First-principles data

Q: What does r²SCAN+rVV10 give for AgSbTeSe [P3m1]?
A: The energy of formation is -0.12 eV/atom.

Task: estimate the DFT (r2SCAN) result for Sr<sub>2</sub>RhO<sub>5</sub> [Pna2<sub>1</sub>].
Answer: gain of a spin spiral over the lowest collinear order 1.6 meV per magnetic atom, twist of the spin spiral 205 ° per nm, period of the spin spiral 18 Å and angle from collinear of the spiral's nearest spins that turn 78 °

Q: What does DFT (r2SCAN) give for Co<sub>2</sub>Pt<sub>8</sub>Be<sub>7</sub>Ga<sub>3</sub> [Pmmm]?
A: The volume is 11.9 Å³/atom.

Q: What does DFT (r2SCAN) give for In<sub>2</sub>Sn<sub>3</sub>Si<sub>2</sub> [Pm]?
A: The volume is 28.7 Å³/atom.

Q: What does r²SCAN+rVV10 give for Cr2RuSb6 [Pnnm]?
A: The computed least direct gap is 0.31 eV.

Q: What does r²SCAN+rVV10 give for Ag2TeO2 [P21]?
A: The density is 7.67 g/cm³, the energy above competing phases is 188 meV/atom, the cohesive energy is 3.39 eV/atom and the states at Fermi level is 0.20 per eV per atom.

Q: What does r²SCAN+rVV10 give for Au<sub>2</sub>SbO<sub>3</sub> [P-1]?
A: The energy of formation is -0.82 eV/atom.

Q: What does hybrid DFT (HSE06) give for paramelaconite (Cu<sub>4</sub>O<sub>3</sub>)?
A: The computed band gap is 2.50 eV.
As measured, Cu4O3 (paramelaconite, I41/amd) has an optical gap of 1.75 eV (298 K, approximate, sputtered film, direct allowed transition assumed, Tauc plot).

Task: estimate the DFT (PBEsol) result for Nb<sub>10</sub>V<sub>14</sub>GaSn<sub>7</sub>H<sub>2</sub> [Cmmm].
Answer: volume 15.3 Å³/atom

Task: estimate the hybrid DFT (HSE06) result for Al6In5O18Sm [Pmc21] (remark: 4f moments left out).
Answer: net moment 0.00 μB/atom

Task: estimate the hybrid DFT (HSE06) result for ZnBeMo<sub>2</sub>N<sub>4</sub> [P3m1].
Answer: computed least direct gap 1.61 eV

Q: What does DFT (r2SCAN) give for the (21-30) surface of HfNbMn3Ga [P63mc]?
A: The surface energy is 2.14 J/m2.

Task: estimate the DFT (r2SCAN) result for D03 Fe<sub>3</sub>Ni(331).
Answer: work function 4.34 eV

Task: estimate the r²SCAN+rVV10 result for Au<sub>2</sub>Sb [P2<sub>1</sub>/m].
Answer: volume 21.7 Å³/atom

Q: What does r²SCAN+rVV10 give for Si<sub>2</sub>Sb<sub>3</sub> [P-1]?
A: The energy of formation is 0.06 eV/atom.

Q: What does r²SCAN+U give for Ni<sub>3</sub>Fe<sub>2</sub>GeO<sub>11</sub> [R3m]?
A: The net moment is 0.00 μB/atom.